formula; symmetry; case; theory; remark; result
chalcopyrite cadmium germanium arsenide; I-42d; under biaxial strain of +1.5% in the (001) plane; rev-vdW-DF2; -; "E(ε) − E(0) 2.367 meV/atom; mean biaxial stress (tension positive) 0.985 GPa"
C (carbon); -; 2D form, in-plane εxx = εyy = +2.4%; SevenNet-0 (machine-learned potential); -; "E(ε) − E(0) 35.21 meV/atom; average in-plane stress (tensile positive) 8.539 N/m"
ZrO2; Pca21; -1.2% biaxial strain in the (100) plane; PET-OMat-S (machine-learned potential); -; "E(ε) − E(0) 4.224 meV/atom; mean biaxial stress (tension positive) -4.811 GPa"
Al₄GaP₅; Cm; under biaxial strain of +1% in the (001) plane; GFN1-xTB (tight binding); -; "E(ε) − E(0) 1.551 meV/atom; mean biaxial stress (tension positive) 1.157 GPa"
Ni₆PdPt; P4/mmm; [001]–[110] shear strain: +3.38%; PET-OMat-S (machine-learned potential); -; "E(ε) − E(0) 4.867 meV/atom; shear stress 3.836 GPa"
iron(III) vanadate-II; -; [001]–[010] shear strain: +1.5%; PET-OMat-S (machine-learned potential); not the ground state; "E(ε) − E(0) 0.479 meV/atom; shear stress 0.824 GPa"
AlGaP₂; P-4m2; under biaxial strain of +0.5% in the (001) plane; MACE-MPA-0 (machine-learned potential); -; "E(ε) − E(0) 0.375 meV/atom; mean biaxial stress (tension positive) 0.577 GPa"
Mo₄S₃Te₅; Pm; under biaxial strain of -1.5% in the (001) plane; PET-OMAD-S+D3(BJ) (machine-learned potential); -; "E(ε) − E(0) 5.719 meV/atom; mean biaxial stress (tension positive) -3.009 GPa"
AsBi₄IO₄; C2/m; under uniaxial strain of +0.75% in the [100] direction; PBEsol+D3(BJ); -; "E(ε) − E(0) 0.324 meV/atom; σ (uniaxial, tension positive) 0.714 GPa"
cuprite (dicopper oxide); -; under biaxial strain of +1.2% in the (001) plane; PET-OMAD-S (machine-learned potential); -; "E(ε) − E(0) 0.033 meV/atom; mean biaxial stress (tension positive) 0.019 GPa"
MoS₈W₃; -; 2D form, +1% in-plane uniaxial strain perpendicular to the shortest lattice vector; GFN1-xTB (tight binding); -; "E(ε) − E(0) 0.952 meV/atom; σ2D (uniaxial, tensile positive) 1.001 N/m"
Mo₂O₁₂TeW; I4mm; ε_biax = +3% in the (001) plane, all other strains zero; SevenNet-l3i5 (machine-learned potential); -; "E(ε) − E(0) 37.34 meV/atom; mean biaxial stress (tension positive) 12.91 GPa"
BiCl₃ (bismuth trichloride); -; 2D form, in-plane εxx = εyy = +1.2%; PBEsol+D3; -; "E(ε) − E(0) -0.300 meV/atom; average in-plane stress (tensile positive) 0.184 N/m"
Hf₃N₈Si₃; R3; [0001]–[1-100] shear strain: +3.38%; PET-OMAD-S (machine-learned potential); -; "E(ε) − E(0) 3.089 meV/atom; shear stress 2.433 GPa"
zincblende gallium(III) arsenide; -; [110]–[001] shear strain: +6.75%; r2SCAN+D3(BJ); -; "E(ε) − E(0) 19.46 meV/atom; shear stress 4.093 GPa"
CGe₇; P3m1; under biaxial strain of +1.6% in the (0001) plane; r²SCAN; -; "E(ε) − E(0) 5.932 meV/atom; mean biaxial stress (tension positive) 2.997 GPa"
SnSi3C4; P-43m; -0.5% uniaxial strain along [111]; PET-MAD-S 1.6 (machine-learned potential); -; "E(ε) − E(0) 0.422 meV/atom; σ (uniaxial, tension positive) -2.297 GPa"
Ge₄TiV; F222; under uniaxial strain of +3% in the [010] direction; PET-OMat-S (machine-learned potential); -; "E(ε) − E(0) 7.951 meV/atom; σ (uniaxial, tension positive) 5.264 GPa"
WO₃ (tungstic oxide); Cmcm; [001]–[100] shear strain: +4.5%; PBE; -; "E(ε) − E(0) 5.810 meV/atom; shear stress 2.871 GPa"
Ge₄S₂SeTe; Pm; ε_biax = +3% in the (001) plane, all other strains zero; LDA; -; "E(ε) − E(0) 11.55 meV/atom; mean biaxial stress (tension positive) 2.834 GPa; directional harmonic mean hole mass ⟨1/mh*⟩⁻¹ 0.760 m_0"
GeSi; R3m; ε_biax = +1% in the (0001) plane, all other strains zero; PBE; -; "E(ε) − E(0) 2.557 meV/atom; mean biaxial stress (tension positive) 1.843 GPa"
LiSbSe₂; I4₁/amd; under biaxial strain of +0.75% in the (100) plane; PBEsol; -; "E(ε) − E(0) 0.888 meV/atom; mean biaxial stress (tension positive) 0.876 GPa"
Cd₂SSe; R3m; under biaxial strain of -1% in the (0001) plane; Stillinger-Weber (force field); -; "E(ε) − E(0) 2.089 meV/atom; mean biaxial stress (tension positive) -1.293 GPa"
LiSbS2; C2/c; -0.8% uniaxial strain along [010]; SevenNet-0 (machine-learned potential); -; "E(ε) − E(0) 0.149 meV/atom; σ (uniaxial, tension positive) -0.278 GPa"